Formula, Symmetry, System, Functional, Remark, Result, experiment
indium gallium aluminum arsenide In₄Ga₂AlAs₇, C2, under biaxial strain of -1.6% in the (001) plane, PBEsol, doubtful: the gap is so narrow that the bands may be inverted, hole mass (harmonic mean over directions) 0.046 m_e, -
Be₂SSe, I4̄2d, "-3% equibiaxial strain in (100), other strain components zero", r²SCAN, -, "hole mass (harmonic mean over directions) 0.473 m_e; energy relative to the unstrained cell 19.85 meV/atom; mean in-plane stress, positive in tension -7.023 GPa", -
NiAs-type BaO, P6₃/mmc, constrained to the RaO lattice, r²SCAN+SOC, -, hole mass (harmonic mean over directions) 0.931 m_e, -
yttrium indium aluminum nitride Y₃InAlN₅, R3m, constrained to the Sc₃InAlN₅ lattice, revTPSS, -, hole mass (harmonic mean over directions) 0.628 m_e, -
Mg2Hg3Te5, I-4m2, -0.8% biaxial strain in the (001) plane, r²SCAN, -, "hole mass (harmonic mean over directions) 0.174 m_e; energy relative to the unstrained cell 0.547 meV/atom; mean in-plane stress, positive in tension -0.313 GPa", -
lithium sodium bismuth sulfide LiNaBi₂S₄, P2/m, -, PBEsol, doubtful, hole mass (harmonic mean over directions) 1.202 m_e, -
barium zinc manganese oxide BaZnMnO₄, Fmm2, -, PBEsol, doubtful: it relaxed to a cell whose proportions differ from the given one's by over 8%, hole mass (harmonic mean over directions) 1.648 m_e; largest spin moment on one atom 2.559 μB, -
calcium tin selenide Ca₂SnSe₄, Cmmm, -, mBJ, -, hole mass (harmonic mean over directions) 0.541 m_e; median energy of the optical transitions 5.770 eV, -
BiSBr, Pnma, on the lattice of BiSI, r²SCAN+D4, doubtful, hole mass (harmonic mean over directions) 2.083 m_e, -
Bi₃Au₃Te₅Se, Cm, -, HSE06, -, hole mass (harmonic mean over directions) 0.269 m_e, -
C₆H₂B₂Cl₂O₄, P1̄, at p = 1 GPa, rVV10, doubtful, hole mass (harmonic mean over directions) 1.605 m_e, -
Tl₄SiGeS₁₀, P1, constrained to the In₄SiGeS₁₀ lattice, r²SCAN, doubtful, hole mass (harmonic mean over directions) 0.938 m_e, -
ZrPb₂O₂Se₂, I4/mmm, uniaxial [110] strain of +3%, r²SCAN+SOC, -, "hole mass (harmonic mean over directions) 0.261 m_e; energy relative to the unstrained cell 11.18 meV/atom; uniaxial stress, positive in tension 5.693 GPa", -
TlSbF₆, R3̄, -, r²SCAN, -, hole mass (harmonic mean over directions) 3.633 m_e; shear modulus (Hill average) 9.77 GPa; Young's modulus (Hill average) 25.52 GPa; energy relative to the R-3m structure -5.61 meV/atom; longitudinal speed of sound in a polycrystal 2.461 km/s, -
Al₄B₃P₃As₄, R3m, uniaxial [0001] strain of -0.75%, r²SCAN, -, "hole mass (harmonic mean over directions) 0.294 m_e; energy relative to the unstrained cell 0.709 meV/atom; uniaxial stress, positive in tension -1.675 GPa", -
ScLaGeN₂O₂, P3m1, -, MS-PBEl, doubtful, hole mass (harmonic mean over directions) 1.570 m_e, -
rocksaline MoMgN₂, -, -, PBEsol, -, hole mass (harmonic mean over directions) 0.408 m_e, -
O, P4₁2₁2, -, rVV10, -, hole mass (harmonic mean over directions) 4.308 m_e; largest spin moment on one atom 0.646 μB, -
CuBSSe, Cc, +1.6% biaxial strain in the (100) plane, PBEsol, -, "hole mass (harmonic mean over directions) 0.366 m_e; median energy of the optical transitions 4.762 eV; energy relative to the unstrained cell 5.364 meV/atom; mean in-plane stress, positive in tension 3.571 GPa", -
lanthanum hafnium niobium oxide LaHfNbO₆, P312, -, PBEsol, doubtful, hole mass (harmonic mean over directions) 1.878 m_e, -
AgC₂N₃, Pnma, -, r²SCAN, -, hole mass (harmonic mean over directions) 1.220 m_e, -
TiPbAs₂O₈, C2/m, under biaxial strain of +3% in the (010) plane, MGGAC, doubtful, hole mass (harmonic mean over directions) 2.381 m_e, -
orthorhombic Bi2Se3, Pnma, "+1.5% uniaxial strain along [010], other dimensions held", PBEsol, doubtful, hole mass (harmonic mean over directions) 0.323 m_e, unstrained Bi2Se3 (R-3m): hole mass = 0.125 m_e
ZrBaGeO₅, C2/c, -, r²SCAN+rVV10, doubtful, hole mass (harmonic mean over directions) 0.947 m_e, -